Computed values

Crystal & System & Theory & Remark & Result \\
\hline
clean NiSi(010) (Pnma setting, b the shortest axis) & C atom (bonded to H and 2 C, and to Ni of the surface; one of 2 alike) of intact adsorbed CoCp(CO)2, surface coverage 0.89 nm⁻² & r2SCAN ΔSCF on r2SCAN+rVV10 geometries & not checked against measurements; the thin slab distorts; the surface is metastable, as it has a lower form; partly dissociated, with a bond stretched by over 18% & initial-state part of the C 1s shift (relative to C bonded to H, 2 C and Co in gaseous CoCp(CO)2, after adding the adsorbate-free surface's work function) 0.47 eV \\
SiO$_2$ on (1-100) 4H-SiC & C atom (bonded to 1 H at 1.10 Å and 3 Si at 1.86 to 1.87 Å; bonded to the added H; 1.1 Å into the 4H-SiC from the interface) at interstitial H (charge 0; spin moment 1 μB; 0.1 Å into the 4H-SiC from the interface) in a stack & PBEsol ΔSCF on HSE06 geometries & atoms' shifts narrowly missed their lab check; one small model of the interface & initial-state component of the C 1s binding-energy shift, referenced to the average peak position inside pristine 4H-SiC -0.31 eV; screening contribution to the C 1s binding-energy shift, referenced to the average peak position inside the 4H-SiC without the defect 0.38 eV \\
OH-terminated α-cristobalite SiO$_2$(101) bearing 4.9 single Si–OH groups per square nanometer & C atom (in C2H6NSb; bonded to 3 H and N; one of 2 alike) of the adsorbed product of the step O-Sb(NMe2)2* + H → O-Sb(NMe2)* + HNMe2 (earlier: Sb(NMe2)3 binds at O-H and loses NMe2 as HNMe2), surface coverage 0.61 nm⁻² & r2SCAN ΔSCF on r2SCAN+rVV10 geometries & not checked against measurements; the product may have lower forms & initial-state part of the C 1s shift (relative to C bonded to 3 H and N in gaseous Sb(NMe2)3) 0.60 eV \\
1 ML H(fcc)/Ru(0001) & C atom (in C12H33HfN4, which has no bond to the surface; bonded to 3 H and N; C-N 1.46 Å) of reacted Hf(NEtMe)4 (turned into C12H33HfN4 (with H from the slab, with no bond to the surface)), surface coverage 0.63 nm⁻² & r2SCAN ΔSCF on r2SCAN+rVV10 geometries & not checked against measurements; other products may be lower & initial-state part of the C 1s shift (relative to C bonded to 3 H and N in gaseous Hf(NEtMe)4, a mean over 4 such atoms, after adding the adsorbate-free surface's work function) 1.34 eV \\